Calculated properties

| Compound | Space group | System | Theory | Remark | Result |
|---|---|---|---|---|---|
| Mn14FeCo | P4/mmm, tetragonal | Cr incorporated on the Mn sublattice (site 1 of 5), site fraction 1/28 | DFT (r2SCAN) | doubtful: it relaxed to a cell whose proportions differ from the given one's by over 8% | electronic density of states near the Fermi level (within about 0.4 eV) 0.729 states/eV per atom; near-EF spin polarization -16.43 %; net spin magnetisation per cell 30.24 μB; highest spin moment of any atom 3.801 μB |
| Rh4Ni5 | I4/mmm | (100) surface, 7.7 Å film | PBEsol+DMFT | - | computed band gap Eg 0.0 eV |
| Cd2SnO4 | Pbam | - | HSE12 | - | computed largest gap near EF 2.534 eV; computed energy gap between occupied and unoccupied states 2.534 eV |
| ScRu2P2 | I4/mmm, tetragonal | (100) surface, t_film = 7.9 Å | DFT (r2SCAN) | - | work function φ 4.5 eV |
| Sr3Ca5 | Cmmm, orthorhombic | - | DFT (r2SCAN) | - | ΔEf 0.0 eV per atom |
| Mg2Pt | I4/mcm | (101) surface, 10.5 Å film | rMS-RPBEl | doubtful: it includes the strain energy of another functional's geometry | surface energy 1.2 J/m² |
| Hf2ZrNi | P4/mmm | - | PET-OMat-S (machine-learned potential) | - | minimum optical phonon frequency ω_min at the Γ point (imaginary modes negative) 74.98 cm^-1 |
| TiMo3 | P21/m | (010) surface, 4.4 Å film | DFT (r2SCAN) | - | surface energy 2.8 J/m² |
| NaSr2Ta3O9 | P-3m1, trigonal | neutral Na-on-Ta antisite (site 2 of 2), cell size N_atoms = 30 | DFT (PBEsol) | - | electronic density of states near the Fermi level (within about 0.4 eV) 0.000 states/eV per atom |
| SrSe3 | P-421m | - | hybrid DFT (HSE06) | - | 50th-percentile optical transition energy 5.276 eV |
| K2BC3N3 | Fdd2 | - | DFT (PBEsol) | - | volume per atom 18 Å³ per atom |
| B1 scandium monoselenide | - | (110) surface, t_film = 15.3 Å | DFT (r2SCAN) | - | avg. NN distance rNN 2.676 Å; z_max − z_min of the slab's atomic positions 13.78 Å; shortest interatomic distance 2.573 Å |
| Sr3Al2Ge2 | Immm, orthorhombic | (010) surface, t_film = 12.0 Å | hybrid DFT (HSE06) | - | work function φ 3.3 eV |
| Ba2MgF6 | I4/mmm, tetragonal | (100) surface, t_film = 4.0 Å | HSE12s+SOC | - | E_vac − E_VBM 9.9 eV |
| ZrOsAs | P31m, trigonal | Sb incorporated on the As sublattice (next to 6 Os and 3 Zr), site fraction 1/9 | HSE03 | doubtful: the cells may differ in a second way, such as a distortion that only some of them made, so their differences needn't come from the stated change | electronic density of states near the Fermi level (within about 0.4 eV) 0.377 states/eV per atom |
| SrAl4O7 | C2/c | K substituting for Sr, 1 in 4 | DFT (r2SCAN) | - | net spin magnetisation per cell 1 μB; highest spin moment of any atom 0.444 μB |